Calculated properties

Formula, Symmetry, Functional, Result
Y2Rh3PdGa4, No. 115, r2SCAN, optical reflectivity R at 450 nm 54 %; optical reflectivity R at 550 nm 51 %; optical reflectivity R at 633 nm 55 %; optical reflectivity R at 650 nm 57 %
Ca6In5Ga, No. 65, r2SCAN, "L* value 81; colour parameter a* 10; CIELAB b* (+ yellow, − blue) 4; CIELAB chroma 10"